Simulation summary

Formula  Space group  Theory  Result
ordered YSe0.75S0.25  Cmmm, #65  r2SCAN  volume per atom 23.3 Å³/atom
CsBa2Fe2F11  I4/mmm, #139  r²SCAN+U  in-plane (ab) hole effective mass 6.8 mₑ
V3Rh5Pd  P63/mcm, #193  r2SCAN  V_zz at the V nucleus 2.79 ×10²¹ V/m²; (V_xx − V_yy)/V_zz at the V site 0.36; magnitude of e²qQ/h at the V site 3.51 MHz; highest NQR transition frequency for V 0.742 MHz; V_zz at the Pd nucleus -3.80 ×10²¹ V/m²; (V_xx − V_yy)/V_zz at the Pd site 0.00
K6PtAs2  R-3m  r²SCAN+rVV10  plasma energy 0.25 eV; rms electron group velocity at E_F 1.84 ×10⁵ m/s; min. plasma freq. 0.21 eV; maximum Drude plasma frequency 0.32 eV
LaScIr4  F-43m  r2SCAN  total DOS at the Fermi energy calculated with SOC 0.71 per eV per atom; spin-orbit-corrected cohesive energy E_coh 6.30 eV/atom
Li7SbAs4  C2/c, #15  r2SCAN  5s orbital population per Sb atom (occupied states) 1.4; DOS-weighted average of E − E_VBM over occupied Sb 5s states -10.21 eV; 5p orbital population per Sb atom (occupied states) 2.9; 4s orbital population per As atom (occupied states) 1.7; DOS-weighted average of E − E_VBM over occupied As 4s states -9.89 eV; 4p orbital population per As atom (occupied states) 4.5
TmPd2Ge  Pnma  r2SCAN  DOS(E_F) 0.29 per eV per atom
ScV2B6  P6/mmm  r2SCAN  relative change in magnetic moment per unit volumetric strain, (dM/M)/(dV/V) 6.66; bulk modulus −V(∂P/∂V) 211 GPa